With HSEsol, we obtain for the (100) surface of Mo8Cr (I4/mmm) (9.3 Å film) a WF of 4.04 eV. With r2SCAN meta-GGA, we obtain for In1 Nb2 Ru3(110) (P4/mmm) (6.7 Å film) a WF of 4.61 eV. With vdW-DF3-opt2, we obtain for Au1 Ca2 Sr1(110) (P4mm) (10.6 Å film) a WF of 2.96 eV. With DFT-LDA, we obtain for Ca6 Ni1 Sb2(10-10) (P-62m) (7.1 Å film) a WF of 3.02 eV. Calculations on Fe1 La1(11-20) (R-3m) (7.9 Å film) with HSE06 hybrid DFT (remark: doubtful) yield a WF of 2.88 eV. With HSE06 hybrid DFT, we obtain for the (100) surface of La3Co2Si2N3 (I4/mmm) (7.5 Å film) a WF of 2.73 eV. With DFT (PBEsol), we obtain for a (100)-oriented film of Ni5 Pt4 (about 8 Å thick ({110} on the underlying cubic axes), with Cu for the outermost Ni) a WF of 5.02 eV. Calculations on Ge2 Hf2 Ni1(010) (C2/m) (5.9 Å film) with SG4 yield a WF of 4.22 eV.